compound  system  theory  remark  fragmentation energy into adsorbed clusters of 4 and 2 atoms [eV]
a 6-atom Sb cluster on W(110), with half a layer of O in threefold hollows (2×1)  lowest form found, unreacted with the surface  r2SCAN+rVV10  this method missed its lab check; a larger cell may hold a lower, longer shape; the flat form isn't level  -0.12